Rh-Ag-Cu compound RhAg3Cu4 (space group P2/m, No. 10), (001) in-plane biaxial strain of +1.6% by r2SCAN -> D(E) averaged from about 0.2 eV below to about 0.2 eV above E_F 0.473 states/eV per atom, strain-induced change in total energy 5.457 meV per atom, average in-plane normal stress (+ tensile, − compressive) 3.634 GPa
Cd2LaInSi (space group I4mm), on the lattice of Mg2LaInSi by PBEsol -> D(E) averaged from about 0.2 eV below to about 0.2 eV above E_F 0.530 states/eV per atom
NaZr3O6 (sodium zirconium oxide) (space group Cm, No. 8) by HSE06 -> D(E) averaged from about 0.2 eV below to about 0.2 eV above E_F 0.167 states/eV per atom
Ce-V compound CeV2 (space group P6/mmm, No. 191) by HSE06 -> D(E) averaged from about 0.2 eV below to about 0.2 eV above E_F 1.078 states/eV per atom, average band velocity magnitude at E_F 3.371 10⁵ m/s